Computed values

formula  case  theory  remark  result
amorphous SiO2 with 4.1 OH groups/nm²  C atom (in a molecule with no bond to the surface; bonded to 3 H and C; one of 2 alike) of intact adsorbed Hf(MeCp)2Me(OMe), surface coverage 0.69 nm⁻²  r²SCAN ΔSCF on r²SCAN+rVV10 geometries  its lab check passed, but had no case like this; one small patch, and a learned potential made the glass; the surface is metastable, as it has a lower form  carbon 1s ionisation energy referred to the adsorbate-free surface's vacuum level after calibration against a single measured line 290.43 eV
OH/H-terminated Si(100)-(2×1) (one of each per dimer, all OH on the same side of the dimer row)  C atom (bonded to 3 H and In; one of 3 alike) of intact adsorbed InMe3, surface coverage 0.85 nm⁻²  HSE06 ΔSCF on r²SCAN+rVV10 geometries  its lab check passed, but had no case like this  carbon 1s ionisation energy referred to the adsorbate-free surface's vacuum level after calibration against a single measured line 287.55 eV
clean TiN(100) slab  C atom (bonded to 3 H and Si; one of 3 alike) of intact adsorbed SiHMe3, surface coverage 0.86 nm⁻²  RPBE ΔSCF on r²SCAN+rVV10 geometries  its lab check passed, but had no case like this; the hole is probably overscreened in this small cell  C 1s binding energy (referenced to the Fermi level, calibrated to one measured line) 285.61 eV
uncovered (111) face of iridium  C atom (in CH3; bonded to 3 H, and to Ir of the surface; one of 2 alike) of reacted InMe3 (split into CH3In (on Ir) and 2 × CH3 (on Ir)), surface coverage 0.98 nm⁻²  RPBE ΔSCF on r²SCAN+rVV10 geometries  its lab check passed, but had no case like this; other products may be lower  C 1s binding energy (referenced to the Fermi level, calibrated to one measured line) 282.84 eV